MACE-MPA-0 (machine-learned potential) run on willemite-II silicon nitride, neutral Si on the N site, 28-atom cell, Si-rich finished: formation enthalpy = 4.66 eV
HSE06@PBE run on magnesium sulfide in #186 finished: calculated band gap = 4.37 eV
DFT-PBE run on wurtzite GaAs in P63mc, (11-20) surface, 12.0 Å film finished: E_vac − E_VBM = 5.00 eV; vs experiment: GaAs (phase not stated): ionisation energy = 5.47 eV (photothreshold)
GFN1-xTB (tight binding) run on Ge3 Si4 Sn1 in #221 (remark: doubtful: the cell and its end members may not have kept one structure) finished: mixing energy relative to SiSn and SiGe in the Fm-3m structure = -68.89 meV per atom
WC run on AgAl in P-3m1, (10-10) surface, 10.3 Å film (remark: doubtful: it includes the strain energy of another functional's geometry) finished: surface energy per unit area = 1.01 J/m2
optB88-vdW run on Ge2 Ni2 Sr1(101) surface in #139, 3.8 Å film finished: density of states N(E) averaged over approximately E_F ± 0.2 eV = 0.650 states/eV per atom
DFT-r2SCAN run on Ge1 O4 Sn1 in #109, Sb-on-Sn substitution, 25% Sb finished: calculated largest E_g near the Fermi energy = 0.775 eV, calculated highest occupied to lowest unoccupied eigenvalue gap = 0.000 eV
BLYP run on C2 Hf1 Ta1(110) surface in #123, 4.6 Å film finished: E_vac − E_F = 2.63 eV
DFT-PBE run on manganese diboride in #191, neutral Mn vacancy defect, 24-atom cell, B-rich (remark: doubtful: it includes the strain energy of another functional's geometry) finished: formation enthalpy = 0.35 eV
DFT-PBE run on Ir1 Pt1 in #123 finished: V/N = 15.1 Å³/atom
MACE-MPA-0 (machine-learned potential) run on rock-salt TaC in Fm-3m, (001) surface, 4.5 Å film finished: surface energy per unit area = 1.95 J/m2; vs experiment: TaC (phase not stated): mean surface energy = 1.29 J/m² (1373 K)
DFT-PBE run on auric oxide(010) surface in #43, 9.6 Å film finished: E_vac − E_VBM = 6.49 eV